bare, distorted (100) surface of cubic TaN, S atom (bonded to H and C, and to Ta of the surface) of intact adsorbed EtSH, coverage 0.65 per nm² | RPBE ΔSCF on r2SCAN+rVV10 geometries (remark: its lab check passed, but had no case like this; the thin slab distorts; the surface is metastable, as it has a lower form; the slab is probably too thin, so it may be 0.4 eV off) | S 2p3/2 core-level binding energy relative to E_F (calibrated against one experimental peak): 164.19 eV
ligand redistribution AlF3(g) + AlI3(g) → AlF2I(g) + AlFI2(g) | PW6B95-D3(BJ)//ωB97X-D3(BJ) (remark: not checked against measurements) | reaction enthalpy ΔH_r (298 K): 4.7 kJ mol⁻¹
cubic aluminum monophosphide, W_Al, with the pure elements as reservoirs | r2SCAN with HSE06 band edges (remark: not checked against measurements) | formation energy (E_F = E_g/2): 3.31 eV | stable charge state q at midgap E_F: 1 e
amorphous In-Zn oxide (In:Zn = 1:3), O atom (bonded to 4 Zn; 3.97 Å from the defect) at interstitial H (charge +1; as a hydroxyl; nearest metals Zn at 2.2 Å, Zn at 2.3 Å, In at 2.7 Å, In at 2.8 Å and Zn at 2.9 Å) | LAK on r2SCAN geometries (remark: such values missed their lab check; a learned potential made the glass) | ¹⁷O NMR quadrupolar coupling parameter C_Q: 1.54 MHz
Hf substituting for Zn, with H added, near the a-HfO2/a-InGaZn4O7 interface, 2.1 Å into the amorphous InGaZn4O7 from interface 1 | r2SCAN meta-GGA (remark: one site in one model; shallow levels aren't counted) | q for E_VBM ≤ E_F ≤ E_CBM in a-InGaZn4O7: 3 e
clean (0001) surface of ruthenium, C atom (in CO; bonded to O, and to Ru of the surface; one of 2 alike) of the adsorbed product of the step Co(C5H5)(CO)* → Co(C5H5)* + CO* (earlier: CoCp(CO)2 dissociates at its bond to CO), coverage 0.99 per nm² | r2SCAN ΔSCF on r2SCAN+rVV10 geometries (remark: not checked against measurements; not fully relaxed in its magnetic state; may be in another magnetic state; the product may have lower forms) | vacuum-referenced C 1s binding-energy shift ΔE_b (adsorbate-free work function φ added) from C attached to O and Co in gaseous (η⁵-C₅H₅)Co(CO)₂: -2.17 eV | initial-state part of the C 1s shift (relative to C bonded to O and Co in gaseous CoCp(CO)2, after adding the adsorbate-free surface's work function): 0.66 eV | final-state (screening) part of the C 1s shift (relative to C bonded to O and Co in gaseous CoCp(CO)2, after adding the adsorbate-free surface's work function): -2.83 eV
monoclinic hafnium(IV) oxide (P21/c), C_O-F_O associate, charge +2, spin 1/2, on the O site with 3 Hf at a mean 2.08 Å and the O site with 3 Hf at a mean 2.08 Å, about C1 symmetry, nucleus: C with 1 O at 1.45 Å and 2 Hf at 2.18 to 2.20 Å, part of the defect and with the most spin | PBEsol on HSE06 geometries | isotropic ¹³C hyperfine coupling constant: 75.3 MHz | axial component b of the carbon-13 hyperfine tensor (A∥ = a + 2b): 58.5 MHz | spin-up minus spin-down electron count in the atom's Voronoi cell: 0.668 electrons
a-SiC:H with 42 at.% H (modeled as Si40C44H60), reaction Si-CH3 + H2O → Si-OH + CH4 of one molecule with one Si-CH3 bond, at one 1.85 Å bond picked for a low transition state, with the attacked Si bonded to 4 C, and the leaving C to 3 H and 1 Si at angles of 105°, 111° and 116° to the bond, at the transition state | r2SCAN+rVV10 (remark: the glass is a bond-switching model) | wavenumber of the imaginary mode with the remaining glass immobilised: 1107 1/cm | leaving-group distance d(Si–C_lg) at the attacked Si: 2.18 angstrom | distance between the attacked Si and the O of the molecule: 1.99 angstrom | r(O_mol···H_transferred): 1.25 angstrom | C···H distance (leaving atom to transferred atom): 1.34 angstrom
diamond cubic elemental silicon, Se_Si-Se_Si associate, net spin 0 μB at charge +2 and 1 μB at charge +1 | HSE06 hybrid DFT | mass-weighted atomic displacement between the relaxed +2 and +1 charge states: 0.61 amu^½ Å | largest atom displacement on changing charge state, +2/+1: 0.03 angstrom
N2H4/amorphous InGaZnO4 adsorption system with a bare substrate, coverage 0.86 per nm², intact | r2SCAN+rVV10 (remark: one small patch, and a learned potential made the glass) | closest bonding distance of adsorbate N to surface Zn: 2.09 angstrom | N-H(ads)···O hydrogen bond length (shortest, H···O): 1.81 angstrom | largest change in N-H bond length on adsorption: 0.033 angstrom | largest change in N-N bond length on adsorption: 0.014 angstrom
the reaction Mo(NH)F2* + H* → Mo(NH)F* + HF* on Mo/N-terminated β-Mo2N(001) | rev-vdW-DF2 (remark: this method missed its lab check) | energy barrier measured from the isolated adsorbed reactants: 1.55 eV
gas-phase dissociative ionization e⁻ + Zr(NH2)2(NMe2)2 → Zr(NH2)2(NMe2) + NMe2⁺ + 2 e⁻ | PBE0-D3(BJ)//ωB97X-D3(BJ) (remark: not checked against measurements; a ground state's spin is unsure; the ion is taken intact, though it has a lower isomer) | thermodynamic threshold energy at 0 K: 12.25 eV
Cu2O(100) with 5.6 bridging OH per nm² (a model of copper's native oxide), HfCl4 adsorbed on a full inhibitor layer of (dimethylamino)trimethylsilane (bound by SiMe3(NMe2) + H* → SiC3H9* + C2H7N; 2.8 per nm²), 1.43 nm² cell, gas at 10 Pa | transition-state theory on optB88-vdW//r2SCAN+rVV10 (remark: not checked against measurements; with estimated vibrations) | lg θ_eq for molecular adsorption at 250 °C, with no reactions considered: -8.8
4H-carborundum, N_C-V_Si associate, 4H polytype, charge -2, spin 1/2, on the hexagonal site of C and the quasi-cubic site of Si, about C1 symmetry, nucleus: C with 4 Si at 1.87 to 1.90 Å, 2.91 Å from the atom with the most spin | HSE06 hybrid DFT | smallest-magnitude principal component of the carbon-13 HFC tensor: 13.1 MHz | principal ¹³C hyperfine coupling constant of intermediate magnitude: 13.2 MHz | A(¹³C) principal value (largest in magnitude): 25.8 MHz | part of the ¹³C hyperfine constant a_iso due to core-electron spin polarization: -4.14 MHz
polar orthorhombic (space group No. 29) Hf0.5Zr0.5O2 with Al on 6.25% of cation sites, compensating V_O on 1.56% and uncompensated V_O on 3.12% of O sites, stress-free, one quasi-random Hf15Zr15Al2O61 cell, uniform polarization reversal with oxygen crossing the cation planes, through Pbcm | DFT-LDA (remark: not checked against measurements) | ferroelectric switching energy barrier: 133.3 meV per formula unit | energy of the switched state relative to the initial state, with the dopant sites unchanged: 37.2 meV per formula unit | ferroelectric polarization P_s along c, half of the total reversal 2P_s: 69.2 μC/cm²
antipolar orthorhombic (Pbca) HfO2 with La on 6.25% of the cation sites and compensating vacancies on 1.56% of the O sites, stress-free, one quasi-random Hf30La2O63 cell | HSE06 on r2SCAN+rVV10 geometries (remark: not checked against measurements) | E_HOMO − E_HOMO(polar Pca2_1 phase), anion-aligned: -0.03 eV | conduction-band offset relative to the polar Pca21 phase (anion-aligned): 0.07 eV
wurtzite GaN with Li on 8.33% of the cation sites and Si on 16.7% of the cation sites, stress-free, one quasi-random Ga36Si8Li4N48 cell | r2SCAN+rVV10 (remark: not checked against measurements) | open-circuit LA velocity along c, v_L^D: 8.47 km/s
(10-10) surface of β-Si3N4 with 4.5 NH2 nm⁻² and 4.5 NH nm⁻², etch step (*N)2SiF2 + HF(g) + NH3(g) → (*N)SiF3 + *NH + NH3(g) (HF breaking the Si-N back bond, with NH3 as the proton's relay; once the site has reacted with 1 HF), 1.32 nm² cell | r2SCAN+rVV10 | ZPVE correction to the pre-reaction co-adsorption energy of both molecules: 0.15 eV | zero-point contribution to the reaction energy with reactants and products both at infinite separation: 0.12 eV
wurtzite Al0.67Sc0.33N alloyed with Mg and Ti at 2.08% and 2.08% of the cation sites, respectively, stress-free, one quasi-random Al30Sc16TiMgN48 cell | HSE06 hybrid DFT | open-circuit LA velocity along c, v_L^D: 8.68 km/s
*MoOI2 → *MoI2 + *O on Mo3Si(110) (Si-terminated) | RPBE//rev-vdW-DF2 (remark: this method puts whole depositions too far uphill) | reaction energy relative to isolated adsorbed species, without coadsorbate interactions: 0.15 eV
Ruddlesden-Popper Sr5Ti4O13, (001) film clamped to the lattice of SrMoO3, space group Cmc21, the ideal Ruddlesden-Popper cell's axes a ≤ b, single domain at 0 K and fixed strain | r2SCAN+rVV10 with PBEsol's Born charges and ε∞ (remark: this method missed its lab check; the cell is polar, so this may be a frozen ferroelectric's response) | mean static relative permittivity: 79.8 | static ε_r perpendicular to the film surface: 36.0 | static dielectric constant ε_0 in the a direction: 102 | static ε_r along b: 102 | c-axis static κ: 36.0
ligand redistribution MoF5(g) + SiH2Cl2(g) → MoClF4(g) + SiH2ClF(g) | ωB97X-D3(BJ) | ΔS‡(298 K, 1 bar) relative to separated reactants on the doublet surface: -182.9 J/(mol K) | ΔZPVE from the separated reactants to the doublet TS: 5.2 kJ mol⁻¹
one Ir adatom on the Cu(111) surface biaxially compressed by 3% | transition-state theory on RPBE with r2SCAN+rVV10's prefactor (remark: not checked against measurements) | hopping rate per path in the easiest direction at 25 °C: 3.5e+10 s⁻¹ | hopping rate per path in the easiest direction at 100 °C: 7.8e+10 s⁻¹
bare C54-TiSi2(001), surface Ti atom (bonded to 7 Si, and to O of the adsorbate; 0.1 Å above the adsorbate-free surface's top heavy atom) beside intact adsorbed AlMe2(OiPr), coverage 0.64 per nm² | PBEsol ΔSCF on r2SCAN+rVV10 geometries (remark: its lab check passed, but had no case like this; the thin slab distorts; the surface is metastable, as it has a lower form; a bond of the surface opens) | titanium 2p3/2 core-electron binding energy shift (ΔCEBE) from the same level in the substrate: 0.75 eV
gas-phase reaction Hf(CH3O)(MeCp)2(CH3) + HOSiH2OSiH2OH → Hf(OSiH2OSiH2OH)(CH3O)(MeCp)2 + CH4, second reactant: a molecular model of a pair of neighbouring silanols; surface modeled: silica | ωB97M-V//ωB97X-D3(BJ) (remark: not checked against measurements; a proton relay through the neighboring OH wasn't searched, and can be far lower) | 298 K activation enthalpy for the singlet channel measured from the separated-reactant asymptote: 1.3 kJ mol⁻¹
Ti on Se's site in free-standing monolayer 1T-PtSe2 | r2SCAN+rVV10 (remark: the same atoms are lower as another defect; such values missed their lab check) | (1+/0) donor level above the valence band: -0.19 eV | (1+/0) donor level below the conduction band: 1.76 eV | (+1/0) charge transition level relative to the vacuum level: -6.14 eV | (0/1−) acceptor level above the valence band: 1.37 eV | (0/1−) acceptor level below the conduction band: 0.20 eV | (0/-1) charge transition level relative to the vacuum level: -4.58 eV
F on O's site in a stack of orthorhombic Hf0.5Zr0.5O2 between W(001) electrodes with 6.0 more O per nm², 2.4 Å from the electrode's outer plane at interface 1, at a site bonded to 1 W + 2 Zr, 7.5×10¹³ per cm² | DFT (PBEsol) (remark: one site in one model; not checked against measurements) | formation energy at the Fermi energy of the electrode, using F2 and O2 molecules as chemical potential references: -0.15 eV
aluminium nitride (P63mc), ordered alloy with beryllium at a site fraction x = 1/8 on the aluminum sublattice, wurtzite structure, neutral Al7BeN8 cell of symmetry P3m1, in tension along [0001], other stresses relaxed | RPBE | true tensile stress σ at ε = 1%: 1.99 GPa | true tensile stress σ at ε = 2.5%: 5.24 GPa | true tensile stress σ at ε = 5%: 12.0 GPa | true tensile stress σ at ε = 7.5%: 19.6 GPa | true tensile stress σ at ε = 8.8%: 23.1 GPa | true tensile stress σ at ε = 10%: 26.4 GPa
[Pb(H2PO4)(H2O)4]+ in water, roughly square pyramidal, singlet, ligand bound by 1 phosphoryl O, protonated at phosphoryl O ×2; ligand, in any protonation state: phosphate | B3LYP-D4/C-PCM with no outer waters | internuclear distance between the most positively charged H and the O bonded to it: 0.973 angstrom | zero-point energy (ZPE): 351.4 kJ mol⁻¹ | Pb coordination number: 5
the Σ9 (221)[1-10] symmetric tilt grain boundary in fcc Ir | PBEsol + Landauer transport (remark: the same calculation in r2SCAN missed its lab check) | RA: 0.612 fΩ m² | mean electron reflectance: 54.7 % | Landauer conductance divided by cross-sectional area: 0.8943 ×10¹⁵ S/m²
polar orthorhombic HfO2 (space group Pca2_1) with 3.12% of the cations replaced by Si and 3.12% by Sn, stress-free, one quasi-random Hf30SiSnO64 cell, single domain, axis 1 the long one and 3 along the polarization as counted from fluorite | HSE06 hybrid DFT (remark: not checked against measurements) | e33: -1.82 C m⁻² | e31: -2.84 C m⁻² | e32: -1.64 C m⁻² | e15: -0.60 C m⁻² | e24: 0.62 C m⁻²
tetragonal (P42/nmc) Hf0.5Zr0.5O2:Y with Y at a cation-site fraction of 6.25% and compensating V_O at an O-site fraction of 1.56%, clamped to the polar phase's (001) plane at +1% biaxial strain, in its own lowest orientation, one quasi-random Hf15Zr15Y2O63 cell | DFT (PBEsol) (remark: not checked against measurements; the tetragonal cell is distorted, and is tetragonal only on average) | orientationally averaged ε_∞: 5.21